transition-state theory on ωB97M-V//r2SCAN+rVV10 predicts that the reaction O-H* + PCl3 → O-PCl2* + HCl on amorphous SiO2 with 4.1 OH per nm² (1.45 nm² cell, gas at 10 Pa) (remark: not checked against measurements; one patch of a glass that a learned potential made; the slab has a lower form) has a −k_B d ln k_des/d(1/T) of the gaseous product at 250 °C of 0.24 eV and a log10[k_des(product) (s⁻¹)] at 250 °C of 12.9.

transition-state theory on ωB97M-V//r2SCAN+rVV10 predicts that the reaction C3H9OSi* + H2O → C3H10OSi + OH* at a full inhibitor layer of (dimethylamino)trimethylsilane (bound by SiMe3(NMe2) + H* → SiC3H9* + C2H7N; 2.7 per nm²) on amorphous MoO3 with an OH density of 4.1 nm⁻², as a model of native Mo oxide (1.46 nm² periodic slab, gas held at 10 Pa) (remark: r2SCAN+rVV10 missed its lab check on layers' densities and losses; one patch of a glass that a learned potential made) has a −k_B d ln k_des/d(1/T) of the gaseous product at 250 °C of 0.69 eV and a log10[k_des(product) (s⁻¹)] at 250 °C of 12.1.

transition-state theory on HSE06-D3(BJ)//r2SCAN+rVV10 gives the reaction OH* + aniline → NHPh* + H2O on amorphous HfO2 with 6.7 OH per 100 Å² of surface (1.19 nm² periodic slab, gas held at 10 Pa) (remark: not checked against measurements; one patch of a glass that a learned potential made) a −k_B d ln k_des/d(1/T) of the gaseous product at 250 °C of 0.51 eV and a log10[k_des(product) (s⁻¹)] at 250 °C of 11.4.

transition-state theory on rev-vdW-DF2//r2SCAN+rVV10 gives the reaction [C4H9S]* + Ru(tmm)(CO)3 → [C4H9S]Ru(tmm)(CO)2* + CO (Ru(tmm)(CO)3 = tricarbonyl(trimethylenemethane)ruthenium) at a full inhibitor layer of butanethiol (bound by BuSH + OH* → C4H9S* + H2O; 2.7 per nm²), less one molecule per cell, on amorphous TiO2 with 4.1 OH per 100 Å² of surface (1.46 nm² periodic slab, gas held at 10 Pa) (remark: not checked against measurements; one patch of a glass that a learned potential made; with estimated vibrations) a −k_B d ln k_des/d(1/T) of the gaseous product at 250 °C of 0.15 eV and a log10[k_des(product) (s⁻¹)] at 250 °C of 12.9.

transition-state theory on HSE06-D3(BJ)//r2SCAN+rVV10 gives the reaction N-H* + HfCp2Cl2 → N-Hf(C5H5)2Cl* + HCl (HfCp2Cl2 = dichlorobis(cyclopentadienyl)hafnium) on amorphous Si3N4 with 4.3×10¹⁴ cm⁻² NH2 and 4.3×10¹⁴ cm⁻² NH (1.16 nm² periodic slab, gas held at 10 Pa) (remark: not checked against measurements; its edge-sharing tetrahedra may be unusually reactive; one patch of a glass that a learned potential made; the adsorbed by-product has given its proton to another atom; the slab has a lower form) a −k_B d ln k_des/d(1/T) of the gaseous product at 250 °C of 1.22 eV and a log10[k_des(product) (s⁻¹)] at 250 °C of 4.8.

transition-state theory on ωB97M-V//r2SCAN+rVV10 gives the reaction C6H5S* + H2 → PhSH + H* at a full inhibitor layer of benzenethiol (bound by PhSH + OH* → C6H5S* + H2O; 2.7 per nm²) on amorphous Al2O3 with 7.2 OH per nm² (1.11 nm² cell, gas at 10 Pa) (remark: r2SCAN+rVV10 missed its lab check on layers' densities and losses; one patch of a glass that a learned potential made; the reference surface relaxed to a lower form; the slab has a lower form) a −k_B d ln k_des/d(1/T) of the gaseous product at 250 °C of 1.00 eV and a log10[k_des(product) (s⁻¹)] at 250 °C of 8.3.

transition-state theory on optB88-vdW//r2SCAN+rVV10 gives the reaction Ru(C6H6)(chd) → Ru(chd)* + C6H6* (and then C6H6 leaves to the gas; Ru(C6H6)(chd) = (benzene)(1,3-cyclohexadiene)ruthenium) on bare TiN(100) (1.16 nm² cell, gas at 10 Pa) (remark: not checked against measurements) a −k_B d ln k_des/d(1/T) of the gaseous product at 250 °C of 0.78 eV and a log10[k_des(product) (s⁻¹)] at 250 °C of 8.1.

transition-state theory on optB88-vdW//r2SCAN+rVV10 gives the reaction N-H* + BCl3 → N-BCl2* + HCl on amorphous Si2N2O with 1.7 NH2, 3.4 OH and 3.4 NH per nm² (1.18 nm² cell, gas at 10 Pa) (remark: not checked against measurements; its edge-sharing tetrahedra may be unusually reactive; one patch of a glass that a learned potential made; the adsorbed by-product has given its proton to another atom; the slab has a lower form; with estimated vibrations) a −k_B d ln k_des/d(1/T) of the gaseous product at 250 °C of 0.53 eV and a log10[k_des(product) (s⁻¹)] at 250 °C of 10.9.